Ba$_9$In$_3$O$_2$ [#164] was studied in DFT-r2SCAN (remark: the magnetic order is undecided), where its site magnetic moment (max.) equals 0.17 Bohr magnetons, its magnetization equals 0.05 T and its Fermi-level spin polarization magnitude equals 37 %.

Within r2SCAN+U, Y$_3$W$_3$Mo$_2$O$_{20}$ [#15] (remark: the magnetic order is undecided) is found to have a site magnetic moment (max.) of 0.23 Bohr magnetons, a magnetization of 0.03 T, a Fermi-level spin polarization magnitude of 100 % and an E(lowest non-FM order) − E(FM) of 1 meV per magnetic atom.

Within DFT-r2SCAN, CeIn$_5$(BO$_3$)$_6$ [#147] (remark: the magnetic order is undecided) is found to have a site magnetic moment (max.) of 0.96 Bohr magnetons, a magnetization of 0.04 T and an E(lowest non-FM order) − E(FM) of 0.0 meV per magnetic atom.

CuCrO$_4$ [#63] was studied in r2SCAN+U+rVV10, where its site magnetic moment (max.) equals 0.72 Bohr magnetons, its magnetization equals 0.00 T and its E(lowest non-FM order) − E(FM) equals -3 meV per magnetic atom.

Within r2SCAN+rVV10, Li2Co2Ga3 [I4/mmm] is found to have a site magnetic moment (max.) of 0.85 Bohr magnetons, a magnetization of 0.00 T, a Fermi-level spin polarization magnitude of 0.00 % and an E(lowest non-FM order) − E(FM) of -9 meV per magnetic atom.

Within DFT-r2SCAN, SrLaCuGaO$_5$ [#8] is found to have a site magnetic moment (max.) of 0.50 Bohr magnetons, a magnetization of 0.00 T and an E(lowest non-FM order) − E(FM) of -85.8 meV per magnetic atom.

Within DFT-r2SCAN, Mn$_4$Rh$_3$Te$_4$ [#160] is found to have a site magnetic moment (max.) of 4.30 Bohr magnetons, a magnetization of 0.90 T, a Fermi-level spin polarization magnitude of 64 % and an E(lowest non-FM order) − E(FM) of 12 meV per magnetic atom.

RbGdIn$_7$Ga$_3$Te$_{12}$ [#5] was studied in r2SCAN+rVV10 (remark: the magnetic order is undecided), where its site magnetic moment (max.) equals 7.04 Bohr magnetons, its magnetization equals 0.11 T and its E(lowest non-FM order) − E(FM) equals -1 meV per magnetic atom.

Mn$_5$Al$_8$ [#12] was studied in DFT-r2SCAN, where its site magnetic moment (max.) equals 2.95 Bohr magnetons, its magnetization equals 0.00 T, its Fermi-level spin polarization magnitude equals 0.00 % and its E(lowest non-FM order) − E(FM) equals -64 meV per magnetic atom.

Within DFT-r2SCAN, La$_3$Lu$_3$MoSb$_2$ [#189] (remark: the magnetic order is undecided) is found to have a site magnetic moment (max.) of 0.24 Bohr magnetons, a magnetization of 0.00 T, a Fermi-level spin polarization magnitude of 0.00 % and an E(lowest non-FM order) − E(FM) of -2 meV per magnetic atom.

Within r2SCAN+U, LaMn3Ti4O12 [Im-3] (remark: the magnetic order is undecided) is found to have a site magnetic moment (max.) of 4.17 Bohr magnetons, a magnetization of 0.85 T, a Fermi-level spin polarization magnitude of 99 % and an E(lowest non-FM order) − E(FM) of 0.0 meV per magnetic atom.

Within DFT-r2SCAN, GeRu$_3$Te$_2$ [#194] (remark: the magnetic order is undecided) is found to have a site magnetic moment (max.) of 0.39 Bohr magnetons, a magnetization of 0.00 T, a Fermi-level spin polarization magnitude of 0.00 % and an E(lowest non-FM order) − E(FM) of -2 meV per magnetic atom.

CuMg4O5 [P-1] was studied in r2SCAN+U, where its site magnetic moment (max.) equals 0.70 Bohr magnetons, its magnetization equals 0.00 T and its E(lowest non-FM order) − E(FM) equals -1 meV per magnetic atom.

Within DFT-r2SCAN, Ag4Ru4O13 [F-43m] is found to have a site magnetic moment (max.) of 1.27 Bohr magnetons, a magnetization of 0.18 T, a Fermi-level spin polarization magnitude of 81 % and an E(lowest non-FM order) − E(FM) of -39 meV per magnetic atom.

Within DFT-r2SCAN, Yb4ZrN4 [C2/m] (remark: the magnetic order is undecided) is found to have a site magnetic moment (max.) of 0.48 Bohr magnetons, a magnetization of 0.19 T, a Fermi-level spin polarization magnitude of 92 % and an E(lowest non-FM order) − E(FM) of 3 meV per magnetic atom.

Fe5Rh2Pd3 [C2/m] was studied in DFT-r2SCAN, where its site magnetic moment (max.) equals 3.34 Bohr magnetons, its magnetization equals 1.61 T, its Fermi-level spin polarization magnitude equals 57 % and its E(lowest non-FM order) − E(FM) equals 51 meV per magnetic atom.

Within DFT-r2SCAN, Gd$_3$LuPa$_4$O$_{16}$ [#115] (remark: the magnetic order is undecided) is found to have a site magnetic moment (max.) of 6.88 Bohr magnetons, a magnetization of 0.26 T and an E(lowest non-FM order) − E(FM) of -1 meV per magnetic atom.

MnAl$_7$Nb$_8$O$_{31}$F [#8] was studied in DFT-r2SCAN (remark: the magnetic order is undecided), where its site magnetic moment (max.) equals 3.98 Bohr magnetons, its magnetization equals 0.10 T and its E(lowest non-FM order) − E(FM) equals 0.0 meV per magnetic atom.

Within DFT-r2SCAN, ZnGa$_{17}$N$_{18}$ [#8] (remark: the magnetic order is undecided) is found to have a site magnetic moment (max.) of 0.24 Bohr magnetons, a magnetization of 0.00 T, a Fermi-level spin polarization magnitude of 0.00 % and an E(lowest non-FM order) − E(FM) of -2 meV per magnetic atom.

Ta4Rh9Pt7 [Pm] was studied in DFT-r2SCAN, where its site magnetic moment (max.) equals 0.29 Bohr magnetons, its magnetization equals 0.11 T, its Fermi-level spin polarization magnitude equals 0.00 % and its E(lowest non-FM order) − E(FM) equals 4 meV per magnetic atom.

Within r2SCAN+rVV10, CsNi20Sn4Te8 [P4/mmm] (remark: the magnetic order is undecided) is found to have a site magnetic moment (max.) of 0.15 Bohr magnetons, a magnetization of 0.04 T, a Fermi-level spin polarization magnitude of 6 % and an E(lowest non-FM order) − E(FM) of 0.0 meV per magnetic atom.

Within r2SCAN+rVV10, Li$_2$VF$_6$ [#12] (remark: the magnetic order is undecided) is found to have a site magnetic moment (max.) of 0.77 Bohr magnetons, a magnetization of 0.12 T and an E(lowest non-FM order) − E(FM) of 0.0 meV per magnetic atom.

Ni$_5$PdAl$_2$ [#123] was studied in DFT-r2SCAN, where its site magnetic moment (max.) equals 0.40 Bohr magnetons, its magnetization equals 0.22 T, its Fermi-level spin polarization magnitude equals 63 % and its E(lowest non-FM order) − E(FM) equals 17 meV per magnetic atom.

LuNpO$_4$ [#141] was studied in DFT-HSE06 (remark: the magnetic order is undecided), where its site magnetic moment (max.) equals 1.88 Bohr magnetons, its magnetization equals 0.00 T and its E(lowest non-FM order) − E(FM) equals 0.0 meV per magnetic atom.